Calculations on BaFeSi₄O₁₀ (space group P4/ncc, #130) with r2SCAN+U yield a bulk modulus B_0 of 89 GPa. In the lab, it shows a bulk modulus of 62 GPa (gillespite I (tetragonal), single crystal, isothermal, static compression).
With PBEsol, we obtain for Tc₅Ge₂As₂ (space group C2/m, #12) a bulk modulus B_0 of 177 GPa.
Calculations on mercury sulfide (HgS) (space group Pnma, #62) with r²SCAN yield a bulk modulus B_0 of 20 GPa. When HgS (α (cinnabar), P3121) is measured, the bulk modulus is 19.4 GPa (298 K).
Calculations on InPb₂Bi intermetallic (space group P4/mmm, #123) with r2SCAN+rVV10 yield a bulk modulus B_0 of 47 GPa.
With r²SCAN, we obtain for BaAu intermetallic (space group Cmcm, #63) a bulk modulus B_0 of 33 GPa.
With r²SCAN, we obtain for CsMgZnBiSe (space group C222₁, #20) a bulk modulus B_0 of 22 GPa.
Calculations on MgNi₃O₄ (magnesium nickel oxide) (space group I4/mmm, #139) with r2SCAN+U yield a bulk modulus B_0 of 201 GPa.
With r2SCAN+U, we obtain for LiMoO2 (space group R-3m) a bulk modulus B_0 of 101 GPa.
Calculations on LiZrSe₂ (lithium zirconium selenide) (space group P6₃/mmc, #194) with r²SCAN yield a bulk modulus B_0 of 58 GPa.
With r²SCAN, we obtain for Zr₇B₂N₆ (space group P3̄m1, #164) a bulk modulus B_0 of 258 GPa.
Calculations on Sc₄ZnAl₃ intermetallic (space group R3̄m, #166) with r²SCAN yield a bulk modulus B_0 of 82 GPa.
Calculations on Ba3NiO4 (space group R-3) with r2SCAN+U yield a bulk modulus B_0 of 77 GPa.
Calculations on HfNiGe (space group F-43m) with r2SCAN+rVV10 yield a bulk modulus B_0 of 161 GPa.
Calculations on Lu₄C₃ (lutetium carbide) (space group I4̄3d, #220) with r²SCAN yield a bulk modulus B_0 of 100 GPa.
With r2SCAN+rVV10, we obtain for InGeSiP (space group Pmn2₁, #31) a bulk modulus B_0 of 76 GPa.
Calculations on HfAlCN (space group P3m1, #156) with r²SCAN yield a bulk modulus B_0 of 218 GPa.